Calculated properties

| formula | space group | method | average electron effective mass [m_e] |
|---|---|---|---|
| SrLiAs | P-6m2 | TASK | 0.80 |
| MgP2 | I4122 | DFT-LDA | 0.19 |